DFT results

At the r2SCAN level, BiLi$_{5}$O (space group Cmme) shows a volume of 15.4 Å³/atom. At the r²SCAN+rVV10 level, the (10$\bar{1}$) face of monoclinic dinitrogen tetraoxide shows a surface energy of 0.16 J/m2. According to r²SCAN+rVV10, Nb$_{2}$Te$_{5}$ (space group P2$_{1}$/m) has a net moment of 0.00 μB/atom. At the r²SCAN+U level, Ba6Ni3Sc2IrO18 (space group P3m1) shows a bulk modulus of 130 GPa. At the r2SCAN level, Bi$_{2}$O$_{7}$Sr$_{2}$ (space group Imma) shows an energy of formation of -1.87 eV/atom. At the r²SCAN+rVV10 level, the (116) face of Ga$_{2}$SnTe (space group I$\bar{4}$2d) shows a surface energy of 0.65 J/m2. According to r2SCAN, GeO$_{3}$Sr$_{2}$ (space group P$\bar{3}$) has a density of 4.89 g/cm³ and a cohesive energy of 5.21 eV/atom. At the r²SCANh level, ZrSeS (space group P3m1) shows an energy to give off solid Se of 1.24 eV per Se atom and a mass that the first step gives off as Se of 9.8 %. At the r2SCAN level, Mn$_{4}$NiPt$_{3}$ (space group I4/mmm) shows an energy of formation of -0.63 eV/atom. According to r²SCAN+rVV10, InTe$_{2}$ (space group Cc) has a volume of 34.6 Å³/atom. At the r2SCAN level, SrMgGe (space group Pnma) shows a volume of 25.8 Å³/atom. According to r²SCAN+rVV10, Zn5O4 (space group I-4) has a net moment of 0.00 μB/atom. At the r²SCAN+rVV10 level, Co$_{3}$GeMgMn (space group P6$_{3}$mc) shows a density of 6.94 g/cm³, an energy above competing phases of 75 meV/atom, a cohesive energy of 4.20 eV/atom and a states at Fermi level of 0.53 per eV per atom. At the r2SCAN level, Co$_{3}$N$_{5}$W (space group Cm) shows a volume of 10.6 Å³/atom. At the r2SCAN level, CmFe$_{2}$ (space group Fd$\bar{3}$m) shows a shear modulus of 32 GPa and a Young's modulus of 86 GPa. At the r2SCAN level, BaSr2As2 (space group P-3m1) shows a density of 4.21 g/cm³ and a cohesive energy of 3.63 eV/atom. At the HSE06 level, Th2Pt2Cd (space group P4/mbm) shows a calculated band gap of 0.00 eV. According to HSE06, B$_{3}$N$_{8}$P$_{3}$ (space group P31c) has a Young's modulus in HSE06 of 469 GPa, a shear modulus of 194.9 GPa and a bulk modulus of 263 GPa. At the HSE06+D3 level, TiV2S7 (space group P-1) shows a calculated least direct gap of 0.67 eV and a density of 3.61 g/cm³. At the r2SCAN level, MgFeAlTe4 (space group P3m1) shows a shear modulus of 10 GPa and a Young's modulus of 26 GPa. At the r2SCAN level, BaCo$_{2}$N$_{2}$Sn (space group P$\bar{1}$) shows an energy of formation of -0.27 eV/atom. According to r²SCAN+rVV10, BrGdI (space group R3m) has a density of 6.09 g/cm³, an energy above competing phases of 13 meV/atom and a cohesive energy of 4.15 eV/atom. At the r2SCAN level, As$_{2}$In$_{2}$TeZn (space group Pmn2$_{1}$) shows a volume of 28.5 Å³/atom. At the r2SCAN level, Sr2In3N2 (space group P21/m) shows a volume of 21.1 Å³/atom.